Computed values

One impact of a neutral 25 eV Kr atom on fluorinated (-111) facet of m-HfO2 carrying 18.3 F per nm² (incident along the normal, on a line that passes 1.14 Å from F 1.0 Å above the top and 1.30 Å from Hf 0.5 Å below the top, slab at 0 K, depths below the host's highest atom, negative above it) was studied in r2SCAN molecular dynamics (remark: one trajectory, not a mean), where its nearest-neighbor distance of the projectile at t = 1.3 fs equals 3.37 angstrom, its nearest-neighbor distance of the projectile at t = 9.8 fs equals 2.77 angstrom, its nearest-neighbor distance of the projectile at t = 18.4 fs equals 2.23 angstrom, its nearest-neighbor distance of the projectile at t = 27.1 fs equals 1.93 angstrom, its nearest-neighbor distance of the projectile at t = 38.7 fs equals 2.21 angstrom and its nearest-neighbor distance of the projectile at t = 52.8 fs equals 2.05 angstrom.
Within r2SCAN molecular dynamics, one impact of a neutral 25 eV Ar atom on α-quartz SiO2(0001) with 9.7 geminal silanols per nm² after 9.7 OH per nm² were exchanged for Cl (incident along the normal, aimed at a point 0.1 Å from the highest Si atom, on a line that passes 1.31 Å from Cl 1.5 Å above the top and 0.10 Å from Si at the top, slab at 0 K, depths below the host's highest atom, negative above it) (remark: one trajectory, not a mean) is found to have a nearest-neighbor distance of the projectile at t = 36.6 fs of 1.97 angstrom, a nearest-neighbor distance of the projectile at t = 50.6 fs of 2.14 angstrom, a nearest-neighbor distance of the projectile at t = 65.7 fs of 2.30 angstrom, a nearest-neighbor distance of the projectile at t = 83.2 fs of 2.59 angstrom and a nearest-neighbor distance of the projectile at t = 101.2 fs of 3.41 angstrom.